Formula, Case, Theory, Remark, Result
second transition state in the aqueous cleavage of the Si-H bond of Si(OSiH3)2(SiH3)-H (a cluster model of silicon's native oxide) by water (helped by H3PO4), "3 further explicit waters, etchant at 1 mol/L, associative path; at this point: Si-H breaks and H transfer", ωB97M-V/SMD//B3LYP-D4, -, WBI of the Si–H bond to the leaving group 0.39; net atomic charge of the silicon centre from intrinsic atomic orbitals 1.36 e; IAO charge on the leaving H -0.30 e
second transition state in the aqueous cleavage of the Si-H bond of SiF3-H by water (helped by NH3), "3 further explicit waters, etchant at 1 mol/L, associative path; at this point: Si-O forms", ωB97M-V/SMD//B3LYP-D4, -, WBI of the Si–H bond to the leaving group 0.79; net atomic charge of the silicon centre from intrinsic atomic orbitals 1.75 e; IAO charge on the leaving H -0.29 e; Si-O Wiberg bond order (forming bond) 0.07
first intermediate in the aqueous cleavage of the Si-H bond of SiH(CH3)2-H (a cluster model of hydrogen-rich SiC or SiCO) by F⁻, "3 further explicit waters, etchant at 1 mol/L, associative path; at this point: adduct", ωB97M-V/SMD//B3LYP-D4, a structure keeps a stray imaginary mode, "WBI of the Si–H bond to the leaving group 0.77; net atomic charge of the silicon centre from intrinsic atomic orbitals 1.07 e; IAO charge on the leaving H -0.29 e; WBI(Si–F, new bond) 0.18"
first transition state in the aqueous cleavage of the Si-H bond of Si(OH)3-H by F⁻ with NH4⁺, "3 further explicit waters, etchant at 1 mol/L, its parts already together, associative path; at this point: Si-F forms", ωB97M-V/SMD//B3LYP-D4, -, WBI of the Si–H bond to the leaving group 0.81; net atomic charge of the silicon centre from intrinsic atomic orbitals 1.66 e; IAO charge on the leaving H -0.25 e; Si-F Wiberg bond order (forming bond) 0.23
transition state in the aqueous oxidation of the Si-H bond of Si-H on the dimer of a nine-atom cage cut from Si(100) and capped with H (a cluster model of silicon) by H2O2 with HF, "3 further explicit waters, etchant at 1 mol/L, its parts already together, one-step oxidation; at this point: Si-O forms, H-O forms, Si-H breaks, O-O breaks and 4 H transfers", ωB97M-V/SMD//B3LYP-D4, -, WBI of the Si–H bond to the leaving group 0.72; net atomic charge of the silicon centre from intrinsic atomic orbitals 0.36 e; IAO charge on the leaving H -0.10 e; Si-O Wiberg bond order (forming bond) 0.39
second transition state in the aqueous cleavage of the Si-H bond of Si(OH)3-H by water (helped by NH3), "3 further explicit waters, etchant at 1 mol/L, associative path; at this point: Si-H breaks", ωB97M-V/SMD//B3LYP-D4, -, WBI of the Si–H bond to the leaving group 0.22; net atomic charge of the silicon centre from intrinsic atomic orbitals 1.84 e; IAO charge on the leaving H -0.47 e
second transition state in the aqueous cleavage of the Si-H bond of Si(OH)3-H by acid hydrolysis with H3O⁺, "3 further explicit waters, etchant at 1 mol/L, associative path; at this point: H transfer", ωB97M-V/SMD//B3LYP-D4, a structure keeps a stray imaginary mode, WBI of the Si–H bond to the leaving group 0.83; net atomic charge of the silicon centre from intrinsic atomic orbitals 1.65 e; IAO charge on the leaving H -0.23 e